DFT results

crystal & space group & functional & remark & formation energy per atom [eV atom⁻¹] & measured \\
\hline
Sn3S2Se & P-3m1, trigonal & PBEsol & - & -0.46 & - \\
Ag2Ni3 & R-3m, rhombohedral & AM05 & doubtful: it includes the strain energy of another functional's geometry & 0.24 & - \\
Pt3Zn3AlSn & Amm2, orthorhombic & PW91 & doubtful: it includes the strain energy of another functional's geometry & -0.43 & - \\
Ti2P4Se & P-6m2 & r²SCAN & doubtful: it includes the strain energy of another functional's geometry & -0.13 & - \\
TiNbCo3Al3 & R-3m, rhombohedral & PBEsol & - & -0.27 & - \\
Ca3S2Se & P-6m2, hexagonal & PET-MAD-S 1.6 (machine-learned potential) & - & -2.35 & - \\
Ga2NCl & P-6m2, hexagonal & LDA & doubtful: it includes the strain energy of another functional's geometry & -0.56 & - \\
TaNb2C3 & Immm & r²SCAN & - & -0.71 & - \\
HfTa2Nb2Si5 & R3m, rhombohedral & rVV10 & doubtful: it includes the strain energy of another functional's geometry & -0.13 & - \\
NaCaCo2F7 & Imma, orthorhombic & PBE+U & - & -3.00 & - \\
cubic HfO2 & - & PBE & - & -3.46 & HfO2 (monoclinic, P21/c): formation enthalpy = -1140 kJ/mol (298 K) \\
Sc2TiAlO6 & P4/mmm, tetragonal & PBEsol & doubtful: it includes the strain energy of another functional's geometry & -2.90 & - \\
EuPd2As2 & P4/mmm, tetragonal & PET-OMat-S (machine-learned potential) & - & -0.78 & - \\
In3PAsSb & Cm, monoclinic & PBE+D3(BJ) & - & -0.10 & - \\
Ca3Hf3Pb2C2 & P-4m2, tetragonal & WC & doubtful: it includes the strain energy of another functional's geometry & -0.29 & - \\
ScNbCl8 & P2, monoclinic & SevenNet-l3i5+D3(BJ) (machine-learned potential) & - & -1.64 & - \\
ordered Hf0.25Zr0.75O2 & Immm, orthorhombic & LDA & doubtful: it includes the strain energy of another functional's geometry & -3.77 & - \\
Y3InS3Se3 & R3m, rhombohedral & PET-OMAD-S+D3(BJ) (machine-learned potential) & - & -1.64 & - \\
Gd2O3 & C2/m & MACE-MPA-0 (machine-learned potential) & - & -3.59 & Gd2O3 (Ia-3): formation enthalpy = -434 kcal/mol, or -3.764 eV/atom (298 K) \\
γ-MoC & P-6m2, hexagonal & PET-OMAD-S (machine-learned potential) & - & -0.22 & formation enthalpy = -8.4 kJ/mol, or -0.0435 eV/atom (simple hexagonal, 298 K) \\
Sr2PdHgO4 & P4/mmm, tetragonal & LDA & - & -1.93 & - \\
Ba2FeSnO6 & P4/mmm, tetragonal & PBE & - & -2.08 & - \\
MgSnS2 & P4mm & rev-vdW-DF2 & - & -0.80 & - \\
Hf2Zr3MoN6 & Cm, monoclinic & PBE & - & -1.45 & - \\